Computed values

GLLB-SC run on As2O6Sr (No. 162), 8 GPa finished: computed band-gap energy = 6.8 eV
HSE06@PBE run on Al6As2P3Sb (No. 5), under +2.4% shear between [010] and [001] finished: computed band-gap energy = 1.5 eV